Computed values

Compound, Space group, Case, Functional, Remark, Energy of formation [eV per atom], lab value
LiCoSnO₄, Imma, -, PBE+U, -, -1.89, -
ScGaO₃, Cm, -, MACE-MPA-0 (machine-learned potential), -, -2.77, -
HfTi3O8, Pmmm, -, r²SCAN, -, -3.46, -
CsMnSnF₇, Cmcm, -, PBE+U, -, -2.95, -
HfSSe, P3̄m1, "P3̄m1 chemical order, 12% hetero-pairs", LDA, doubtful: it includes the strain energy of another functional's geometry, -1.52, -
K₂PbClF₆, Fm3̄m, -, PET-MAD-S 1.6 (machine-learned potential), -, -2.07, -
HfTi₃Si₄, Pmmm, -, PBEsol, -, -0.58, -
ScVSe₂Te₂, P6̄m2, -, PBE+D3(BJ), -, -0.69, -
BaBiS2F, P4/nmm, -, PBE+D3(BJ), -, -1.88, -
ZnSe, P63/mmc, -, PBEsol, -, -0.43, "ZnSe (F-43m): formation enthalpy -163 kJ/mol, or -0.8447 eV/atom (298 K)"
MgSnZn2O4, P3m1, -, PBEsol, -, -1.62, -
Ta₂Cl, C2/m, -, r2SCAN+SOC, doubtful: it includes the strain energy of another functional's geometry, -0.12, -